We ran r²SCAN+rVV10 on the reaction H* + H* → H2(g) (recombinative desorption) at two bonded surface atoms (Ga-H and As-H) on otherwise uncovered (110) GaAs at a lateral lattice strain of +3.0% (1.44 nm² cell) and found that its Bader charge of the reacting As atom at the transition state is -0.56 e and its Bader charge of the reacting Ga atom at the transition state is 0.79 e.

When a free-standing (100) film of 6 cation layers cut from polar orthorhombic (Pca21) HfO2 (polar axis c, 1×2 cell, bare, doped with 2 Nd for Hf and 1 O vacancy per 51 Å² cell, dopants in the middle layers) is calculated with LDA on r²SCAN+rVV10 geometries (remark: not checked against measurements; the doped film is only metastable; includes a rearrangement of a face), the solution energy (taking up hexagonal Nd2O3 and giving off monoclinic HfO2) is 0.822 eV per Nd and the magnitude of the change on doping in the vacuum-level step is 0.70 eV.

We ran rev-vdW-DF2 on the reaction Ir(MeCp)(cod)* → Ir(cyclo[CCH2CH2CHCHCH2CH2CH])(MeCp)* + H* on Ir(111) precovered with 3.7 NH per nm² (1.61 nm² cell, cod: 1,5-cyclooctadiene) (remark: this method missed its lab check on clean surfaces' barriers; the layer has a lower arrangement that the search missed; the search may have missed a lower arrangement of the layer; it binds differently on the clean surface; the clean surface's value is doubtful) and found that its energy of the transition state less that on the clean surface, both relative to the gas is 0.96 eV.

We ran r²SCAN ΔSCF on r²SCAN+rVV10 geometries on an O atom (in GeH3O3; bonded to O and Ge) of the adsorbed product of the step O-GeH3* + O3 → O-GeH2(OOOH)* (earlier: Ge2H6 binds at O-H and loses GeH3 as GeH4; GeH3 = germyl) on SiO$_2$(101) (α-cristobalite, single SiOH: 4.9 nm⁻²) (coverage 0.61 per nm²) (remark: its lab check passed, but had no case like this; the product may have lower forms) and found that its core-level O 1s binding energy (from the vacuum level of the adsorbate-free surface, calibrated to one measured line) is 538.67 eV, its core-level O 1s binding-energy shift (relative to the substrate's own line) is 0.70 eV, its initial-state part of the O 1s shift (relative to the substrate's own line) is 1.27 eV and its final-state (screening) part of the O 1s shift (relative to the substrate's own line) is -0.57 eV.